Calculated properties

* MnSnF6 (space group P-1, No. 2): HSE06 energy of formation -2.75 eV/atom
* ordered Ti0.8Zr0.2 (space group I4/m, No. 87): r2SCAN+D3(BJ)+SOC energy of formation 0.09 eV/atom
* MnIn2 (space group P4/mmm, No. 123): r2SCAN energy of formation -0.04 eV/atom
* Sn3S2Se4 (space group P3m1): LDA (remark: doubtful: it includes the strain energy of another functional's geometry) energy of formation -0.35 eV/atom
* LiTaIrGa (space group F-43m, No. 216): r2SCAN energy of formation -0.68 eV/atom
* Nb6SbAl (space group Pm-3, No. 200): HSE06 (remark: doubtful: it includes the strain energy of another functional's geometry) energy of formation -0.32 eV/atom
* La5YAu4Hg2 (space group I4mm, No. 107): r2SCAN energy of formation -0.76 eV/atom
* Rh7Sn (space group Fm-3m): PET-MAD-S 1.6 (machine-learned potential) energy of formation -0.12 eV/atom